Simulation summary

Compound & Symmetry & Case & Method & Remark & Heat of formation [eV/atom] & experimental value \\
\hline
francium selenide Fr2Se & Fm-3m & - & GAM & - & -0.82 & - \\
Ac2SiBr2 & P-3m1 & atomically thin sheet, thickness 1 layer & rVV10 & - & -1.47 & - \\
Sr2KCsSTe2 & Cm & - & PBEsol & - & -1.38 & - \\
intermetallic MgScZr & P4/nmm & - & r2SCAN+rVV10 & doubtful: it includes the strain energy of another functional's geometry & -0.04 & - \\
intermetallic CaPt2 & P63/mmc & - & r2SCAN+SOC & doubtful: it includes the strain energy of another functional's geometry & -0.93 & - \\
TiRh & Cmcm & - & PBEsol & - & -0.75 & TiRh (phase not stated): formation enthalpy = -0.741 eV/atom (calorimetry at 1400 K, high-temperature mixing calorimetry) \\
intermetallic Ti8AlGa5 & C2/m & - & vdW-DF2 & doubtful: it includes the strain energy of another functional's geometry & -0.23 & - \\
cesium yttrium tin chloride CsYSnCl6 & P312 & - & r²SCAN & doubtful: it includes the strain energy of another functional's geometry & -2.09 & - \\
Sr3SSe2 & Immm & - & WC & - & -2.27 & - \\
scandium aluminum indium selenide Sc8Al3InSe4 & R-3m & - & PBEsol & - & -0.97 & - \\
Pb4Sr4S4TeSe3 & R3m & - & WC & doubtful: it includes the strain energy of another functional's geometry & -1.40 & - \\
Ta4NiPt3Si4 & P-43m & - & PBEsol & - & -0.36 & - \\
KIrSe2 & R-3m & - & PBEsol & - & -0.63 & - \\
intermetallic FeCo4Pt6Cu & Pmm2 & - & PBEsol & - & -0.10 & - \\
hafnium zirconium tin sulfide Hf2ZrSn2S10 & Cm & - & rVV10 & - & -1.17 & - \\
CaIrGaAl & C2/m & - & OFR2 & doubtful: it includes the strain energy of another functional's geometry & -0.68 & - \\
cesium rubidium gold oxide CsRbAu2O2 & Immm & - & HSE06 & - & -0.80 & - \\
GaAlSbAs & Cmmm & - & PBEsol & - & -0.15 & - \\
Ta3NbNi2Si4 & Cm & - & BEEF-vdW & - & -0.66 & - \\
intermetallic Mn3Fe4Pd3Ni4 & P4mm & - & PET-OMat-S (machine-learned potential) & - & -0.05 & - \\
Ag2SbTe2Se & Cmc21 & - & PBEsol & - & 0.01 & - \\
Al2In3N3P2 & Cm & - & r2SCAN+rVV10 & - & -0.48 & - \\
intermetallic La3Pt4Zn2Cd2 & Imm2 & - & BEEF-vdW & doubtful: it includes the strain energy of another functional's geometry & -0.81 & - \\
potassium sodium cadmium fluoride K2NaCdF6 & I4/m & - & PBEsol & - & -2.31 & - \\
V4N5 & I4/m & - & r²SCAN & - & -1.16 & - \\
intermetallic Pt4PdCu7 & P-3m1 & - & HSE06 & - & -0.18 & - \\
intermetallic Cu3Sn & I4/mmm & - & HSE06 & doubtful: it includes the strain energy of another functional's geometry & -0.01 & Cu3Sn (orthorhombic Cu3Ti type, Pmmn): formation enthalpy = -32.8 kJ/mol, or -0.085 eV/atom \\
intermetallic FePd4 & I4/m & - & r²SCAN & - & -0.13 & - \\
hafnium zirconium molybdenum oxide HfZrMo2O10 & P-1 & - & PBEsol & doubtful: it relaxed to a cell whose proportions differ from the given one's by over 8% & -2.56 & - \\
InLiSi2O6 pyroxene & - & - & r2SCAN+D4 & doubtful: it includes the strain energy of another functional's geometry & -2.73 & - \\
intermetallic MgCd5Ga2 & Amm2 & - & r²SCAN & - & 0.04 & - \\
Cu2Sb2S5 & C2/m & - & rVV10 & - & -0.27 & - \\